PBEsol+SOC predicts that CuTiZr2 (space group #123) has a density of states within about 0.2 eV of the Fermi energy of 0.811 states/eV per atom and an average band velocity magnitude at EF of 2.755 10⁵ m/s.
optPBE-vdW predicts that ScY2Mg (space group #123) has a Debye temperature ΘD from the average sound velocity of 242.9 K.
Experimentally, FeSO4 (CrVO4 type, Cmcm) has an ordered moment of 4.1 μB (for Fe). r2SCAN meta-GGA gives iron(II) sulphate (space group #31) (remark: not the ground state) a largest local magnetic moment (spin contribution) of 3.556 Bohr magnetons.
HSE06 hybrid DFT gives iron-site tin (Sn_Fe) in FeMgLiO3 (space group #5) (1/8 substitution) (remark: doubtful: the k-mesh, or the interpolation on it, may be too coarse) a calculated energy gap between occupied and unoccupied states of 0.068 eV.